Calculated properties

Q: What does vdW-DF-cx give for Sb replacing Sn in ordered Sr0.5Ca0.5Ni2Sn [P-6m2, no. 187] (1 in 8)?
A: The density of states within about 0.4 eV of the Fermi energy is 0.661 states/eV per atom.

Q: What does mBEEF give for Si replacing Ge in Fe3Zr2Ge [P6_3/mmc, no. 194] (1 in 6)?
A: The density of states within about 0.4 eV of the Fermi energy is 0.506 states/eV per atom, the spin polarization near the Fermi level is -9.43 %, the total magnetic moment per cell is 25.79 Bohr magnetons and the maximum local spin moment is 2.203 Bohr magnetons.

Q: What does DFT (r2SCAN) give for Sc replacing La (3-fold site) in LaB2C [R-3m, no. 166] (1 in 6)?
A: The density of states within about 0.4 eV of the Fermi energy is 0.259 states/eV per atom.

Task: estimate the DFT (PBEsol) result for neutral antisite Au on the Sn sublattice in Sn2Au9Ca3 [C2/m, no. 12] (28-atom cell).
Answer: density of states within about 0.4 eV of the Fermi energy 0.358 states/eV per atom

Task: estimate the DFT (r2SCAN) result for a neutral B interstitial in Ag7Cu2 [C2/m] (36-atom cell).
Answer: density of states within about 0.4 eV of the Fermi energy 0.258 states/eV per atom

Q: What does hybrid DFT (HSE06) give for a neutral Sb-site vacancy in SnMnSb2O8 [Cmmm, no. 65] (24-atom cell) (remark: not the ground state)?
A: The density of states within about 0.4 eV of the Fermi energy is 0.091 states/eV per atom, the spin polarization near the Fermi level is 90.56 %, the total magnetic moment per cell is 5 Bohr magnetons and the maximum local spin moment is 2.816 Bohr magnetons.

Q: What does DFT (PBEsol) give for ZnLi2Cu2Au4 [C2/m, no. 12]?
A: The density of states within about 0.4 eV of the Fermi energy is 0.267 states/eV per atom, the polycrystalline shear modulus in the Voigt-Reuss-Hill approximation is 32.38 GPa, the Hill-averaged Young's modulus is 88.72 GPa, the frequency of the highest optical mode at Γ in the computed cell is 392.1 1/cm, the energy relative to the composition-weighted average of Au4Cu2Zn3 and Au4Cu2Li3 in their C2/m forms is -10.76 meV per atom and the Hill-averaged Poisson ratio is 0.370.

Task: estimate the v2-sregTM result for P substituting for Se (site 4 of 4) in 6R-TaSe2 [R3m] (6.25% P) (remark: doubtful: the cells may differ in a second way, such as a distortion that only some of them made, so their differences needn't come from the stated change).
Answer: density of states within about 0.4 eV of the Fermi energy 0.518 states/eV per atom